crystal & symmetry & theory & result \\
\hline
AgLa2Ni4Sb3 & P-4m2, no. 115 & r2SCAN & mean Bader atomic volume of lanthanum 21.9 Å3; mean Bader atomic volume of nickel 15.2 Å3; mean Bader atomic volume of silver 19.5 Å3; mean Bader atomic volume of antimony 24.4 Å3 \\
Ga3Y2 & Fdd2, no. 43 & r2SCAN & mean Bader atomic volume of yttrium 17.1 Å3; mean Bader atomic volume of gallium 24.2 Å3 \\